## amorphous HfO2 with 6.7 OH per nm², reaction [C6H6N]* + ZrCl4 → Cl* + [C6H6N]ZrCl3 at a full inhibitor layer of aniline (bound by aniline + OH* → C6H6N* + H2O; 4.2 per nm²), less one molecule per cell,, 1.19 nm² cell, gas at 10 Pa
transition-state theory on HSE06-D3(BJ)//r²SCAN+rVV10 results
remark: not checked against measurements; from a constrained structure, not a true saddle; in the adsorbed product the ligand only bridges to the surface; one patch of a glass that a learned potential made; the constraint may raise the top; the products lie above the transition state; with estimated vibrations
lg(r_net / s⁻¹) per site, competing pathways excluded, T = 150 °C: -6.5
lg(r_net / s⁻¹) per site, competing pathways excluded, T = 250 °C: -2.7
lg(r_net / s⁻¹) per site, competing pathways excluded, T = 350 °C: -0.1

## bare TiN(100) surface, MoCl5 adsorbed on a full inhibitor layer of phenol (bound by phenol → C6H5O* + ½ H2; 5.6 per nm²), less one molecule per cell,, 1.78 nm² cell
transition-state theory on rev-vdW-DF2//r²SCAN+rVV10 results
remark: not checked against measurements; each molecule is taken to wait as the bound ion; its electronic state is in doubt; the adsorbed precursor has a lower state, perhaps behind a barrier; the adsorbed precursor is ionized, so this holds only at about one per cell; with estimated vibrations
activation energy for molecular desorption from the Arrhenius equation at 400 °C: 1.50 eV
lg(k_des/s⁻¹), molecular desorption, T = 250 °C: 2.4
lg(k_des/s⁻¹), molecular desorption, T = 400 °C: 5.6
lg(k_des/s⁻¹), molecular desorption, T = 550 °C: 7.6

## amorphous SiO2 with a surface F density of 4.1 nm⁻², reaction F* + MoOCl4 → Cl* + MoOFCl3, 1.45 nm² cell, gas at 10 Pa
transition-state theory on optB88-vdW//r²SCAN+rVV10 results
remark: r2SCAN+rVV10 missed its lab check on sticking probabilities; a higher saddle may lie on the way; one patch of a glass that a learned potential made; the slab has a lower form
Arrhenius parameter Ea for the rate constant from the adsorbed state at 250 °C: 1.34 eV
log10[k(250 °C)/s⁻¹] for the adsorbed precursor state reacting: -0.9
base-10 logarithm of the reverse rate coefficient in s⁻¹ at 250 °C: 6.2
log10 of the reaction probability per surface collision at 250 °C: -10.6

## bare W(110), H2O adsorbed on a full inhibitor layer of trimethoxy(phenyl)silane (bound by SiPh(OMe)3 → SiC9H13O3* + ½ H2; 1.3 per nm²), 1.48 nm² cell
transition-state theory on r²SCAN+rVV10 results
remark: this method missed its lab check on layers' densities and losses; includes a rearrangement of the surface; some of the layer's molecules broke further as it was packed
activation energy for molecular desorption from the Arrhenius equation at 250 °C: 0.81 eV
lg(A/s⁻¹) for desorption of the undissociated molecule, T = 250 °C: 16.3
lg(k_des/s⁻¹), molecular desorption, T = 150 °C: 6.6
lg(k_des/s⁻¹), molecular desorption, T = 250 °C: 8.5
lg(k_des/s⁻¹), molecular desorption, T = 350 °C: 9.7
lg(k_des/s⁻¹), molecular desorption, T = 450 °C: 10.6